Simulation summary

At the DFT-PBEsol level, a (100) slab of Pd2GeSi [Pmn21, No. 31] (5.2 Å thick layer) shows an E_vac − EF of 4.57 eV.
At the PBEsol+D3 level, a nanosheet of Zn2NCl [P3m1, No. 156] (2 ML) (remark: doubtful) shows an E_vac − EF of 3.67 eV.
At the DFT (LDA) level, a (110) slab of Ni2CoFeB2 [Fmm2, No. 42] (5.4 Å thick layer) shows an E_vac − EF of 4.65 eV.
At the DFT-PBEsol level, a (001) thin film of Nb (thickness ≈ 10 Å) shows an E_vac − EF of 3.67 eV.
According to DFT-PBEsol, a (10-10) slab of hcp Al (4.9 Å thick layer) has an E_vac − EF of 4.16 eV. As measured, Al (phase not stated) has a work function of 4.2 eV (value at 0 K).
According to PBE+D4, a (001) film of Mg2Ag (about 10 Å thick, with Li for the outermost Mg) has an E_vac − EF of 2.78 eV.
At the AM05 level, a (111) film of Co (about 8 Å thick) shows an E_vac − EF of 4.91 eV.
According to DFT-PBEsol, the (0001) surface of Cu2ZrP2 [P-3m1] (12.2 Å film) has an E_vac − EF of 4.65 eV.
According to DFT-PBEsol, the (11-20) surface of CSi3 [R3m] (5.0 Å film) has an E_vac − EF of 5.09 eV.
According to DFT-PBE, a (100) slab of PtNi [C2/m, No. 12] (4.4 Å thick layer) has an E_vac − EF of 5.34 eV.
At the DFT (LDA) level, a (100) slab of LaSbTe [P4/nmm, No. 129] (6.5 Å thick layer) shows an E_vac − EF of 4.52 eV.
According to DFT-PBE, a (001) thin film of NiH (thickness ≈ 9 Å) has an E_vac − EF of 4.81 eV.
According to DFT-PBEsol, a neutral N vacancy in a sheet of Al2BN3 (24-atom cell) has an E_vac − EF of 2.57 eV.
According to DFT-PBEsol, a (11-20) slab of hexagonal WO3 [P6/mmm, No. 191] (4.9 Å thick layer) has an E_vac − EF of 5.83 eV. Experimentally, WO3 (phase not stated) has a work function of 6.7 eV (approximate, oxide layer formed on WSe2).
At the DFT-PBE level, a (10-10) slab of sudburyite (PdSb) [P63/mmc, No. 194] (14.1 Å thick layer) shows an E_vac − EF of 4.55 eV.
At the DFT-PBE level, a (010) slab of AlYGe [Cmcm, No. 63] (20.6 Å thick layer) shows an E_vac − EF of 2.48 eV.
At the PBE+D3(BJ) level, a (010) slab of Sb2Te3 [Immm, No. 71] (9.4 Å thick layer) shows an E_vac − EF of 4.17 eV. In the lab, Sb2Te3 (R-3m) shows a work function of 4.45 eV (bulk material value).
According to DFT-r2SCAN, a (100) slab of MoWSi4 [Cmmm, No. 65] (9.1 Å thick layer) has an E_vac − EF of 4.24 eV.
According to DFT-r2SCAN, a (001) slab of δ′-Ti2N (4.4 Å thick layer) has an E_vac − EF of 3.29 eV.
At the DFT (LDA) level, a (110) thin film of CuGa2 (ca. 10 Å thick, outermost gallium exchanged for indium) shows an E_vac − EF of 4.27 eV.
According to DFT-PBEsol, a nanosheet of HfSTe (remark: doubtful) has an E_vac − EF of 4.66 eV.
According to DFT-r2SCAN, a (100) slab of MoTiC [I-4m2, No. 119] (8.5 Å thick layer) has an E_vac − EF of 4.00 eV.
At the DFT-PBEsol level, the (110) surface of VMn [Pm-3m] (4.0 Å film) (remark: doubtful) shows an E_vac − EF of 4.66 eV.
At the DFT-PBEsol level, a (110) slab of NiPdCoMn [Pmm2, No. 25] (6.3 Å thick layer) shows an E_vac − EF of 4.87 eV.
At the DFT-PBEsol level, a (110) slab of CuRuWTi [P4mm, No. 99] (6.6 Å thick layer) shows an E_vac − EF of 4.84 eV.
At the DFT-r2SCAN level, a (100) slab of Cu2SrSb2 [P4/nmm, No. 129] (9.2 Å thick layer) shows an E_vac − EF of 4.11 eV.
At the DFT-PBE level, a (100) slab of YB4 [P4/mbm, No. 127] (10.5 Å thick layer) shows an E_vac − EF of 3.78 eV. When YB4 (phase not stated) is measured, the work function is 3.45 eV (1890 K, effective work function, approximate, thermionic emission).
According to revPBE+D3(BJ), a (11-20) slab of Si2CGe [R3m, No. 160] (5.3 Å thick layer) has an E_vac − EF of 5.08 eV.
At the SCAN level, the (11-20) surface of BaAlSi [P-6m2] (4.3 Å film) shows an E_vac − EF of 3.06 eV.
According to AM05, a sheet of YCl has an E_vac − EF of 4.63 eV.
At the DFT-PBE level, the (101) surface of Ta2Si [I4/mcm] (9.8 Å film) shows an E_vac − EF of 3.99 eV.
According to DFT-PBE, a (11-20) slab of Cd2AuAgSb2 [R3m, No. 160] (7.1 Å thick layer) has an E_vac − EF of 4.48 eV.